Within LDA, ordered Mg0.25Zn0.75Se in P-43m is found to have an energy of formation of -0.73 eV/atom.
intermetallic MnFe in P6mm was studied in GGA-PBEsol (remark: doubtful), where its energy of formation equals 0.05 eV/atom.
Within PET-OMat-S (machine-learned potential), intermetallic Li8In in I4/mmm (remark: doubtful: it relaxed to a cell whose proportions differ from the given one's by over 8%) is found to have an energy of formation of -0.12 eV/atom.
Within HSE, intermetallic CeNiMg3Al in Cmcm (remark: doubtful: it relaxed to a cell whose proportions differ from the given one's by over 8%) is found to have an energy of formation of -0.32 eV/atom.